DFT results

At the r2SCAN+rVV10 level, ZnSiAs2(110) on Ca4Sb2O(001) shows a work of separation of 0.55 J/m², a shortest distance across of 2.71 Å and an interface dipole of 0.99 eV.